Task: estimate the r²SCAN+rVV10 result for cubic Na3SbSe4.
Answer: bulk elastic modulus 24 GPa

Task: estimate the r²SCAN+rVV10 result for MnCrVS3 (P6_322).
Answer: bulk elastic modulus 92 GPa

Q: What does GGA-PBEsol give for ZrTi2Co (Cmcm)?
A: The bulk elastic modulus is 126 GPa.

Q: What does r²SCAN+U give for Cu5FeAl2Cr2O10 (C2/m)?
A: The bulk elastic modulus is 174 GPa.

Q: What does r²SCAN give for MnGeO4 (I4_1md)?
A: The bulk elastic modulus is 254 GPa.

Task: estimate the r²SCAN result for RbMnTe2 (I-4m2).
Answer: bulk elastic modulus 23 GPa

Task: estimate the r²SCAN result for BC3N (R-3m).
Answer: bulk elastic modulus 142 GPa

Task: estimate the r²SCAN+rVV10 result for Cu2BeGeSe4 (I-4).
Answer: bulk elastic modulus 75 GPa